First-principles data

Al substituting for Si at the coincidence interface of tetragonal WSi2(110) with Si-terminated 3C-SiC(111), substituting on the most open Si site, one solute atom per 0.71 nm², matched at 4:9 surface cells, rotated by 0.2°, SiC strained by -1.7% and -2.5% | r2SCAN (remark: not checked against measurements; an idealized interface, with no sites tried inside the SiC) | ΔE$_{seg}$ from a substitutional site in bulk WSi$_2$ (negative = attractive) 0.58 eV